intermetallic YCoNi [Imma]
functional: DFT (r2SCAN)
G-modulus: 35 GPa
Young's modulus (Y): 96 GPa

TiCu3Al2 [P63/mmc]
functional: DFT (r2SCAN)
G-modulus: 67 GPa
Young's modulus (Y): 174 GPa

palladium tin antimonide (Pd₄SnSb₃) [Imm2]
functional: Ziman's formula (on r2SCAN's electron-phonon coupling, with PBEsol's spin-orbit correction)
temperature coefficient of the phonon-limited resistivity at 300 K (r2SCAN, with any spin-orbit correction): 0.344 % per K

GeSi₇Ti₄ [I2₁2₁2₁]
functional: DFT (r2SCAN)
magnetic moment per atom: 0.00 μ_B/atom